At the rSCAN level, cubic perovskite CsSnBr3 shows a mean atomic volume of 39.8 A^3/atom.